{"compound": "Ag3AsS4", "space_group": "Pmn21", "system": "(100) surface, 7.7 Å film", "method": "BLYP+D3", "CBM depth below vacuum [eV]": 3.79}